Simulation summary

trigonal Ca2Cs3I9Pb (P-3m1, no. 164) / r2SCAN+rVV10 / formation energy from the elements: -1.59 eV per atom
tetragonal AuCoPSr (P4/nmm, no. 129) / r2SCAN / formation energy from the elements: -0.77 eV per atom
NaRh2SiP (I4mm) / r2SCAN / formation energy from the elements: -0.78 eV per atom
SrAgScSe3 (C2/m) / r2SCAN / formation energy from the elements: -1.62 eV per atom
monoclinic AuO6P2 (C2/c, no. 15) / r2SCAN / formation energy from the elements: -1.70 eV per atom
tetragonal Ca2GeRu2Si (P4mm, no. 99) / r2SCAN / formation energy from the elements: -0.66 eV per atom
tetragonal AgAu4Ga3Y2 (P-4m2, no. 115) / r2SCAN / formation energy from the elements: -0.57 eV per atom
monoclinic CdCs4Pb2Zn (C2/m, no. 12) / r2SCAN / formation energy from the elements: -0.26 eV per atom
CsZnNpTe3 (Cmcm) / r2SCAN+rVV10 / formation energy from the elements: -1.16 eV per atom
rhombohedral Al3Ca2Si (R-3m, no. 166) / r2SCAN / formation energy from the elements: -0.37 eV per atom
monoclinic Au5Ba12Cu (C2/m, no. 12) / r2SCAN+rVV10 / formation energy from the elements: -0.41 eV per atom
orthorhombic Cl6NaO2Tc2 (Immm, no. 71) / r2SCAN+rVV10 / formation energy from the elements: -1.35 eV per atom
tetragonal MnO4Zn3 (I-42m, no. 121) / r2SCAN+U / formation energy from the elements: -1.75 eV per atom
rhombohedral In15O24Sn (R-3, no. 148) / r2SCAN / formation energy from the elements: -1.84 eV per atom
NiPd3O6 (Cmmm) / r2SCAN+U / formation energy from the elements: -0.75 eV per atom
Ba3Ti2S7 (I4/mmm) / r2SCAN / formation energy from the elements: -2.01 eV per atom
triclinic C9H12O5 (P-1, no. 2) / r2SCAN+rVV10 / formation energy from the elements: -0.45 eV per atom
trigonal CrGaMnN (P-3m1, no. 164) / r2SCAN / formation energy from the elements: -0.43 eV per atom
monoclinic C3Cr4Ta2Zn3 (C2/c, no. 15) / r2SCAN / formation energy from the elements: -0.21 eV per atom
cubic Ti2VW (F-43m, no. 216) / r2SCAN / formation energy from the elements: 0.03 eV per atom
orthorhombic Fe4Ge4Ti3 (Immm, no. 71) / r2SCAN / formation energy from the elements: -0.33 eV per atom
HeZn6O6 (Pm-3) / r2SCAN / formation energy from the elements: -1.41 eV per atom
monoclinic AuGeLa2 (P21/m, no. 11) / r2SCAN / formation energy from the elements: -0.90 eV per atom
orthorhombic BaPd10Sr (Pmmm, no. 47) / r2SCAN / formation energy from the elements: -0.37 eV per atom